Computed values

compound, case, method, remark, "O 1s chemical shift in binding energy, referenced to the average of all O sites in the defect-free film [eV]"
amorphous InGaZnO4 of low density (5.24 g/cm³), "O atom (of a hydroxyl; neighbours Ga at 1.89 Å (which has 4 O), Zn at 1.97 Å (4 O); H at 0.966 Å; 0.97 Å from the defect) at an O vacancy holding two H (charge +2; as one H on metal and a hydroxyl; the missing O was bonded to 2 Ga and 1 Zn; nearest metals Ga at 1.7 Å, Ga at 1.9 Å, In at 4.0 Å, Ga at 4.0 Å and Zn at 4.2 Å)", r²SCAN ΔSCF, "a learned potential made the glass; without the cell's charged background, about 0.2 eV higher per unit of positive charge", 2.33